First-principles data

compound, symmetry, method, shear modulus (Hill average) [GPa], Young's modulus (Hill average) [GPa], elastic constant C11 [GPa], elastic constant C12 [GPa], elastic constant C13 [GPa], elastic constant C33 [GPa]
Sn2Ge3Te5, R-3m, PET-OMat-S (machine-learned potential), 25.32, 63.05, 73.30, 18.04, 31.95, 60.28
Hf5Ag3, P4/mmm, PET-OMat-S (machine-learned potential), 45.69, 120.2, 162.8, 65.90, 90.49, 158.2